2H-MoS₂ (P63/mmc) substitutionally doped with osmium to 7.7×10²⁰ cm⁻³ (4.17% of the molybdenum sites), bulk layered crystal, periodic array of neutral dopants, at the undoped r2SCAN+rVV10 lattice, site symmetry mm2, no spin-orbit coupling
functional: HSE06 on r2SCAN+rVV10 geometries
remark: not checked against measurements
doping-induced energy shift of the bottom level of the split CB edge manifold: -0.184 eV
Bloch spectral weight of the lowest-lying level of the split CB edge: 22 %
energy shift on doping of the second-lowest component of the split conduction band minimum: -0.008 eV
spectral weight carried by the second-lowest level arising from the conduction-band-edge splitting: 62 %
doping-induced shift of the third-lowest sublevel of the split conduction band edge: 0.276 eV
w3 of the split conduction band minimum: 8 %

CdTe:In (F-43m, N_In = 9.0×10²⁰ cm⁻³, 6.25% of Cd sites), periodic array of neutral dopants, at the undoped r2SCAN+rVV10 lattice, no spin-orbit coupling
functional: r²SCAN
remark: not checked against measurements; its carriers are neither clearly free nor bound
doping-induced conduction band edge shift ΔEc for the lowest split level (majority spin): -0.263 eV
majority-spin spectral weight of the lowest CBM sublevel: 85 %
dopant-induced energy shift of the second-lowest level arising from conduction-band-edge splitting in the majority-spin channel: 0.785 eV
spectral weight of the second-lowest level into which the conduction band edge splits, majority spin: 14 %